| Crystal | Symmetry | Case | Method | Remark | Result |
|---|---|---|---|---|---|
| reaction CH3OH* → CH2OH* + H* on Ru(10-15) precovered with 0.6 p-cymene per nm² | - | 1.69 nm² cell, cymene: p-cymene | optB88-vdW//rev-vdW-DF2 | not checked against measurements; the search may have missed a lower arrangement of the layer | reaction energy at infinite separation of the adsorbed species -0.51 eV |
| substitutional Sc on one Al site 2.9 Å below the Al-terminated NiAl(100) surface | - | - | BEEF-vdW on rescaled rev-vdW-DF2 geometries | the same calculation in rev-vdW-DF2 missed its lab check on pure metals; the clean slab may be magnetic | energy to replace one aluminum atom with scandium using the elemental solids as reservoirs 0.32 eV |
| SrTiO3 in the amorphous state | - | reaction Ti-O + H2 → Ti-H + H-O of one molecule with one Ti-O bond, lowest-lying among such bonds considered | r²SCAN on r²SCAN+rVV10 geometries | barely checked against measurements; a learned potential made the glass; probably about 0.2 eV too low, to judge by coupled cluster on molecules; the search is unsure in glasses with a metal; reducing the cations instead may be far more favourable; the attacked bond doesn't fully break | ETS (vs. free gas + empty glass) 0.85 eV |
| Ta3N5 | Cmcm | Ag on Ta's site, on the 8f site with 6 N neighbours at a mean 2.09 Å, with chemical potentials relative to the elements of 0 eV for Ag and -1.68 eV for Ta | r²SCAN with HSE06 band edges | not checked against measurements | defect formation energy of the -3 charge state for EF at the valence band edge 11.50 eV; defect formation energy of the -4 charge state for EF at the valence band edge 13.13 eV; E_form (EF at midgap) 6.97 eV |